- fluorinated anatase TiO<sub>2</sub>(101) (10.3 F nm⁻²), reaction Ti(Me2amd)3* + F* → Ti vacancy + TiF(Me2amd)3(g) (Me2amd = N,N'-dimethylacetamidinate) at a top Ti atom (originally bonded to 4 O and 2 F), cell area 1.16 nm²: HSE06-D3(BJ)//r2SCAN+rVV10 (remark: not checked against measurements; a state may be metastable; crowded by its periodic images) desorption energy of the etch product 3.40 eV
- (0001) LaF<sub>3</sub>, reaction La(SCH3)2* + F* → La vacancy + LaF(SCH3)2(g) at a top La atom (originally bonded to 9 F), cell area 1.33 nm²: RPBE//r2SCAN+rVV10 (remark: not checked against measurements) desorption energy of the etch product 3.01 eV
- GaF<sub>3</sub>(01-12) at its fivefold site, reaction Ga(N2H4)2* + 3 F* → Ga vacancy + GaF3(N2H4)2(g) at a top Ga atom (originally bonded to 5 F), cell area 2.01 nm²: ωB97M-V//r2SCAN+rVV10 (remark: not checked against measurements; a state may be metastable) desorption energy of the etch product 5.90 eV
- (111) BaF<sub>2</sub>, reaction Ba(NH3)* + 2 F* → Ba vacancy + BaF2(NH3)(g) at a top Ba atom (originally bonded to 7 F), cell area 1.48 nm²: r2SCAN+rVV10 (remark: not checked against measurements) desorption energy of the etch product 5.75 eV
- La<sub>2</sub>O<sub>3</sub>(0001) (hexagonal, bare surface), reaction LaCl3(CO)2* + 3 H* (on O) → La vacancy holding 3 H + LaCl3(CO)2(g) at a top La atom (originally bonded to 6 O), cell area 1.20 nm²: RPBE//r2SCAN+rVV10 (remark: not checked against measurements; a state may be metastable; the last uptake includes an O atom's return to its site) desorption energy of the etch product 1.23 eV
- β-ZrF<sub>4</sub>(100) plus one ZrF<sub>4</sub> formula unit, reaction Zr(tfac)3* + F* → ZrF(tfac)3(g) (tfac = trifluoroacetylacetonate) at the added Zr atom (originally bonded to 6 F), cell area 1.54 nm²: ωB97M-V//r2SCAN+rVV10 (remark: not checked against measurements; crowded by its periodic images) desorption energy of the etch product 3.07 eV
- fluorinated In<sub>2</sub>O<sub>3</sub>(111) surface of the bixbyite phase at a F coverage of 3.4 nm⁻², reaction In(tfac)2* + F* → In vacancy + InF(tfac)2(g) (tfac = trifluoroacetylacetonate) at a top In atom (originally bonded to 3 O and 3 F), cell area 1.78 nm²: r2SCAN+rVV10 (remark: not checked against measurements; a state may be metastable) desorption energy of the etch product 5.18 eV
- amorphous HfF<sub>4</sub> model, reaction Hf(C2H5)4* → Hf vacancy + Hf(C2H5)4(g) at a top Hf atom (originally bonded to 6 F), cell area 1.39 nm²: HSE06-D3(BJ)//r2SCAN+rVV10 (remark: not checked against measurements; one site of one small amorphous model) desorption energy of the etch product 1.55 eV
- fluorinated monoclinic ZrO2(-111), with 18.0 F per nm², reaction Zr(C2H5)3* + F* → Zr vacancy + ZrF(C2H5)3(g) at a top Zr atom (originally bonded to 6 F; already out on the surface, 6.4 Å from its lattice site), in a rebuilt form of the surface, 1.33 nm² cell: r2SCAN+rVV10 (remark: not checked against measurements; the last uptake includes an O atom's return to its site; the surface has many rebuilt forms, and lower ones may exist; the surface is metastable, as it has a lower form) desorption energy of the etch product 2.55 eV
- amorphous HfOF<sub>2</sub> model, reaction HfI2* + 2 F* → Hf vacancy + HfF2I2(g) at a top Hf atom (originally bonded to 6 F), cell area 1.39 nm²: RPBE//r2SCAN+rVV10 (remark: not checked against measurements; a state may be metastable; one site of one small amorphous model) desorption energy of the etch product -0.09 eV
- clean (100) surface of CaO, reaction Ca(tfac)2* + 2 H* (on O) → Ca vacancy holding 2 H + Ca(tfac)2(g) (tfac = trifluoroacetylacetonate) at a top Ca atom (originally bonded to 5 O), cell area 1.37 nm²: ωB97M-V//r2SCAN+rVV10 (remark: not checked against measurements) desorption energy of the etch product 4.53 eV
- (110) NiF<sub>2</sub>, reaction Ni(HCOO)2* → Ni vacancy + Ni(HCOO)2(g) at a top Ni atom (originally bonded to 5 F), cell area 1.20 nm²: ωB97M-V//r2SCAN+rVV10 (remark: not checked against measurements; another spin state is close in energy) desorption energy of the etch product 6.00 eV
- α-AlF3(11-20), reaction Al(Me2amd)3* → Al vacancy + Al(Me2amd)3(g) (Me2amd = N,N'-dimethylacetamidinate) at a top Al atom (originally bonded to 5 F), 1.39 nm² cell: r2SCAN+rVV10 (remark: not checked against measurements; a state may be metastable) desorption energy of the etch product 4.97 eV
- MnCl2(10-14), reaction Mn(CF3COO)2* → Mn vacancy + Mn(CF3COO)2(g) at a top Mn atom (originally bonded to 5 Cl), 1.58 nm² cell: r2SCAN+rVV10 (remark: not checked against measurements) desorption energy of the etch product 2.95 eV
- rutile SnO<sub>2</sub>(110) fluorinated to a coverage of 9.3 F atoms/nm², reaction SnBr* + 3 F* → Sn vacancy + SnF3Br(g) at a top Sn atom (originally bonded to 5 O and 1 F), cell area 1.29 nm²: RPBE//r2SCAN+rVV10 (remark: not checked against measurements; sensitive to the slab's thickness) desorption energy of the etch product 2.27 eV
- ScF<sub>3</sub>(100) at its fivefold site, reaction Sc(N2H4)* + 3 F* → Sc vacancy + ScF3(N2H4)(g) at a top Sc atom (originally bonded to 5 F), cell area 1.62 nm²: ωB97M-V//r2SCAN+rVV10 (remark: not checked against measurements; includes a rearrangement of the surface; the vacancy's form may be peculiar to r2SCAN+rVV10) desorption energy of the etch product 5.99 eV
- β-phase PbF<sub>2</sub>(111), reaction Pb(HCOO)* + F* → Pb vacancy + PbF(HCOO)(g) at a top Pb atom (originally bonded to 7 F), cell area 1.35 nm²: RPBE//r2SCAN+rVV10 (remark: not checked against measurements; may include a rearrangement of the surface; the vacancy's form may be peculiar to r2SCAN+rVV10) desorption energy of the etch product 1.47 eV
- fluorinated Y<sub>2</sub>O<sub>3</sub>(111) surface of the bixbyite phase at a F coverage of 3.1 nm⁻², reaction Y(NMe2)2* + F* → Y vacancy + YF(NMe2)2(g) at a top Y atom (originally bonded to 3 O and 3 F), cell area 1.94 nm²: HSE06-D3(BJ)//r2SCAN+rVV10 (remark: not checked against measurements; a state may be metastable) desorption energy of the etch product 7.43 eV
- YF3(010), reaction YI3* → Y vacancy + YI3(g) at a top Y atom (originally bonded to 8 F), 1.66 nm² cell: RPBE//r2SCAN+rVV10 (remark: not checked against measurements) desorption energy of the etch product 2.33 eV
- chlorinated (-111) facet of m-HfO<sub>2</sub> carrying 9.2 Cl per square nanometre, reaction Hf(dmae)3* + Cl* → Hf vacancy + HfCl(dmae)3(g) (dmae = 2-dimethylaminoethoxide) at a top Hf atom (originally bonded to 4 O and 3 Cl), cell area 1.31 nm²: ωB97M-V//r2SCAN+rVV10 (remark: not checked against measurements; includes the strain of a crowded layer; may include a rearrangement of the surface) desorption energy of the etch product 2.52 eV